Within GGA-PBEsol, a (100) slab of lithium radium tin selenide (Li2RaSnSe4) (I-42m) (3.6 Å slab) is found to have an ionization energy of 5.7 eV.
The (10-10) surface of Ag2V3S6Te (P-62m) (9.4 Å film) was studied in HSE, where its average DOS within approximately ±0.2 eV of the Fermi level equals 0.271 states/eV per atom.
Within SCAN+rVV10, Al2B4SbPAs4 (Cm) is found to have a formation enthalpy of 0.0 eV/atom.
Within rVV10, a neutral Hf interstitial in HfVS2Se2 (Cm) (36-atom cell) is found to have an average DOS within approximately ±0.4 eV of the Fermi level of 0.466 states/eV per atom, a spin polarization near the Fermi level of 76.99 %, a total spin magnetic moment of the cell of 9.998 μ_B and a maximum site-projected spin moment of 1.616 μ_B.
Ga4Al2N3AsP2 (R3) was studied in HSE (remark: doubtful: it includes the strain energy of another functional's geometry), where its formation enthalpy equals -0.4 eV/atom.
Sb substituting for P in BSi2P (I-42d) (1 in 16) was studied in r²SCAN, where its unit cell dimension a equals 4.990 angstrom, its c-axis length equals 9.899 angstrom, its average distance from the impurity site to the 4 nearest atoms equals 2.482 angstrom and its relative change in volume per atom equals 1.316 %.
Within PET-OMat-S (machine-learned potential), the Au-Cu-Sn compound AuCu5Sn6 (P-31m) is found to have a volume per atom of 20 Å³/atom.
Within RPA@r2SCAN, zinc copper sulfide (ZnCu3S4) (P-43m) (remark: doubtful: it includes the strain energy of another functional's geometry) is found to have a mixing energy relative to ZnS and CuS in the F-43m structure of 49.35 meV/atom.
Within PBEsol+DMFT, Mn_V in CsCl-type VRu (6.25% Mn-doped) is found to have a largest long-lived d-shell local moment in the paramagnetic state of 3.629 μ_B and an instantaneous d-shell moment (maximum over sites) of 3.783 μ_B.
HfSnSe2Te2 (P-3m1) was studied in r2SCAN+D3(BJ), where its unit cell dimension a equals 3.897 angstrom and its c-axis length equals 12.95 angstrom.
Within GGA-PBEsol, Ga_Ge (site 1 of 3) in ordered Sn0.1875Ge0.1875Si0.625 (Cm) (1 out of 6) is found to have a ΔE_sub of 0.1 eV.
Within r2SCAN+D3(BJ)+SOC, the (100) surface of RuIn3 (P42/mnm) (17.5 Å film) (remark: doubtful: it includes the strain energy of another functional's geometry) is found to have a γ_surf of 1.7 J/m².
Within GGA-PBEsol, the (010) surface of Ti2VSi2Ge (Cmmm) (12.8 Å film) is found to have an average DOS within approximately ±0.2 eV of the Fermi level of 0.653 states/eV per atom.
A neutral Te vacancy (next to 4 Sc) in CsSc3Cu2Te6 (C2/m) (36-atom cell) was studied in GGA-PBEsol (remark: doubtful: the moment doesn't fit the electron count, so bands are partly filled on this k-mesh), where its total spin magnetic moment of the cell equals 1.168 μ_B and its maximum site-projected spin moment equals 0.119 μ_B.
Within r²SCAN, v_V[0] in cubic perovskite CsVF3 (40 atoms per supercell) is found to have an average outward breathing displacement of the defect's nearest neighbours of 0.241 angstrom and a largest host-atom relaxation distance of 0.241 angstrom.
P substituting for Sb in SbTe5 (P2/m) (1 in 4) was studied in HSE (remark: doubtful: the cells may differ in a second way, such as a distortion that only some of them made, so their differences needn't come from the stated change), where its ΔE_sub equals 0.3 eV.